Computed values

- PbZn2SeTe2 [Cm]: MS2 (remark: doubtful: it includes the strain energy of another functional's geometry) energy of formation -0.34 eV/atom
- yttrium hafnium arsenide (YHfAs) [P4/nmm]: optB86b-vdW energy of formation -0.97 eV/atom
- gallium aluminum nitride (Ga4AlN5) [Imm2]: r2SCAN+D3(BJ) energy of formation -0.89 eV/atom
- BaSnSeTe [Pmm2]: OFR2 energy of formation -1.14 eV/atom
- HfTaCSb [P-6m2]: r2SCAN energy of formation -0.63 eV/atom
- Mn3Pd intermetallic [Pm-3m]: optB86b-vdW energy of formation 0.15 eV/atom
- tin scandium selenide (Sn2Sc2Se5) [P-3m1]: r2SCAN (remark: doubtful: it includes the strain energy of another functional's geometry) energy of formation -1.20 eV/atom
- AuNi2Sn [P4/mmm]: HSE06 energy of formation -0.11 eV/atom
- Ag2Cu3Al2 intermetallic [C2/m]: PET-MAD-S 1.6 (machine-learned potential) energy of formation -0.09 eV/atom
- BAl3N2P2 [P3m1]: MACE-MPA-0 (machine-learned potential) energy of formation -0.36 eV/atom
- CsKRb3F5 [Cm]: PBEsol energy of formation -2.67 eV/atom
- B2NP [P-4m2]: PET-OMAD-S (machine-learned potential) energy of formation -0.38 eV/atom